First-principles data

VGeS₄ (I4₁md) / r²SCAN+D3(BJ) (remark: doubtful: the cell and its end members may not have kept one structure) / mixing enthalpy with respect to P42/mnm VS₂ and P42/mnm GeS₂: -7.804 meV atom⁻¹